DFT results

[DFT-r2SCAN] trigonal LiNbO3, Ba substituting for Nb (Ba_Nb): net atomic charge of Ba from Bader analysis, defect charge state +3 = 1.65 e, net atomic charge of Ba from Bader analysis, defect charge state +1 = 1.61 e, net atomic charge of Ba from Bader analysis, defect charge state -1 = 1.57 e, net atomic charge of Ba from Bader analysis, defect charge state -3 = 1.53 e
[DFT-r2SCAN] ordered Ga0.25Al0.75P (No. 215), Ba substituting for Ga (Ba_Ga), atomically ordered alloy (remark: this charge state isn't settled): net atomic charge of Ba from Bader analysis, defect charge state +1 = 1.30 e